Calculated properties

compound & symmetry & system & functional & remark & result \\
\hline
1T-TiSe$_{2}$ & P$\bar{3}$m1 & - & LDA & - & N(E) within ~0.4 eV of E$_{F}$ 0.379 states/eV per atom \\
In$_{8}$N$_{3}$Sb$_{5}$ & Cm & neutral indium-site vacancy (V$_{\mathrm{In}}$) (site 1 of 8), 48-atom host supercell & r²SCAN+SOC & - & N(E) within ~0.4 eV of E$_{F}$ 0.258 states/eV per atom \\
Ga$_{5}$AlN$_{5}$As & P3 & - & r²SCAN0 & - & computed width of the largest electronic gap close to E$_{F}$ 3.396 eV; computed HOMO-LUMO energy gap ΔE$_{HL}$ 3.396 eV \\
SrBi$_{2}$HfS$_{6}$ & R3 & - & GGA-PBEsol & - & cell volume per atom 25.8 Å3/atom \\
Cd$_{2}$HgZn$_{3}$Te$_{6}$ & Pm & neutral tellurium-site vacancy (V$_{\mathrm{Te}}$) (site 2 of 6), 24-atom host supercell & r²SCAN & - & mean outward NN displacement Δr around the defect -0.107 Å; maximum displacement of a host atom from its unrelaxed position 0.841 Å \\
Pd$_{4}$AuSn & C2/m & (100) facet, 16.7 Å slab & GGA-PBEsol & - & surface energy γ 1.66 J/m2 \\
La$_{3}$PSe$_{2}$ & Immm & neutral phosphorus-site vacancy (V$_{\mathrm{P}}$), 30 atoms per supercell, pure elements as reference & r²SCAN+SOC & doubtful: it includes the strain energy of another functional's geometry & defect formation enthalpy ΔH$_{f}$ 4.49 eV \\
CsBF$_{4}$ & Pnma & (010) facet, 8.7 Å slab & LDA & doubtful: it includes the strain energy of another functional's geometry & surface energy γ 0.22 J/m2 \\
Si$_{4}$C$_{3}$Ge & Pmc2$_{1}$ & (010) facet, 11.3 Å slab & HSE12 & - & computed band gap 1.32 eV \\
La3IrNi2Sn3 & P31m & neutral Ir-on-La antisite, 27-atom cell & r²SCAN+SOC & - & N(E) within ~0.4 eV of E$_{F}$ 0.514 states/eV per atom \\
AgZn$_{4}$ & I4/mmm & - & HSE06 & - & computed band gap 0.00 eV \\
W$_{4}$Se$_{5}$Te$_{3}$ & P3m1 & phosphorus substituting for selenium (P$_{\mathrm{Se}}$) (site 3 of 5), 6.67% P substitution & r²SCAN+D3(BJ) & - & length of lattice vector a 3.387 Å; c 26.76 Å; mean dopant–neighbour distance over the 3 closest atoms 2.393 Å; relative change in volume per atom -0.560 % \\